Computed values

At the TPSS level, HfZrTiN3 (C2/m) (biaxially strained by -0.5% in the (001) plane) shows a N(E) within ~0.4 eV of EF of 0.314 states/eV per atom.